compound, theory, remark, "E_f(q = 0), μ_Cr = μ(bcc Cr) [eV]"
substrate-free 1L 2H-MoS2 with one Cr adatom, rev-vdW-DF2, not checked against measurements, 2.93